Calculated properties

- TaC [Fm-3m], freestanding (100) thin film (t = 1.79 nm), conduction along [001] at 300 K, 8 atomic planes thick: PBEsol + non-self-consistent spin-orbit coupling on rescaled r²SCAN geometries (remark: not checked against measurements) ballistic conductance per width G/W at -0.2 eV relative to the Fermi level 19.9 G₀/nm, ballistic conductance per width G/W at -0.1 eV relative to the Fermi level 20.5 G₀/nm, ballistic conductance per width G/W at +0.1 eV relative to the Fermi level 21.8 G₀/nm, ballistic conductance per width G/W at +0.2 eV relative to the Fermi level 22.7 G₀/nm
- AlGa3P4 [P-43m], Ru at an interstitial site, ordered structure, atoms exchanged with the bulk elements: r²SCAN with HSE06 band edges (remark: a lower state may be missing; not checked against measurements) energy of defect formation with the Fermi level at the gap centre 2.85 eV, most stable charge state with the Fermi level at midgap 0.00 e
- ZnCu [Pm-3m], cleavage along the (111) plane, stepped fracture surface, lateral cell size 4.13 Å by 7.15 Å: r²SCAN (remark: not checked against measurements; may depend on the slab's thickness) work of cleavage into two relaxed surfaces with the energetically most favourable structure found at the r2SCAN level 3.08 J/m^2
- beta-Ga2O3 [C2/m], vacancy of O next to a vacancy of O, charge +1, spin 1/2, on the O site with 3 Ga at a mean 1.91 Å and the O site with 3 Ga at a mean 1.87 Å, about C1 symmetry, nucleus: Ga with 4 O at 1.83 to 1.91 Å, 5.79 Å from the atom with the most spin: HSE (remark: this charge is never the stable one) e²qQ/h for ⁶⁹Ga 22.7 MHz, η 0.31, atomic spin population (Voronoi partitioning) 0.004 electrons, s-projected spin magnetization within the atom's PAW sphere 0.002 electrons, p-projected spin magnetization within the atom's PAW sphere 0.002 electrons